First-principles data

[GGA-PBEsol] rutile MnO2 (remark: not the ground state): E_form = -1.7 eV per atom [experiment: formation enthalpy = -124.2 kcal/mol (pyrolusite, 298 K)]
[r²SCAN+D3(BJ)] CaCsIBr2 [P4/mmm, tetragonal] (remark: doubtful: it includes the strain energy of another functional's geometry): E_form = -2.3 eV per atom
[RPBE] Ni4SnSi3 [R3]: E_form = -0.2 eV per atom
[SevenNet-0 (machine-learned potential)] yttrium aluminum sulfide (YAlS3) [Imma, orthorhombic]: E_form = -1.4 eV per atom
[LDA] MgGe2SnTe5 [P3m1, trigonal] (remark: doubtful: it includes the strain energy of another functional's geometry): E_form = -0.2 eV per atom
[GGA-PBEsol] Ir-Pt-Cu-Al compound IrPtCuAl3 [Pmmm, orthorhombic]: E_form = -0.4 eV per atom
[GGA-PBEsol] rutile VO2 [P42/mnm]: E_form = -2.5 eV per atom [experiment: formation enthalpy = -713 kJ/mol (tetragonal)]
[GGA-PBE] SnSi3O8 [Fmm2, orthorhombic] (remark: doubtful: it includes the strain energy of another functional's geometry): E_form = -2.4 eV per atom
[MACE-MPA-0+D3(BJ) (machine-learned potential)] lithium gallium oxide (LiGaO2) [P41212, tetragonal]: E_form = -2.2 eV per atom
[PET-OMat-S (machine-learned potential)] Nb4C3Hf [P63/mmc, hexagonal]: E_form = -0.5 eV per atom
[LDA] Ir-Co-Al compound IrCo2Al [P4/mmm, tetragonal] (remark: doubtful: it includes the strain energy of another functional's geometry): E_form = -0.3 eV per atom
[optB88-vdW] calcium lanthanum germanide (Ca3LaGe8) [P-4m2, tetragonal]: E_form = -0.5 eV per atom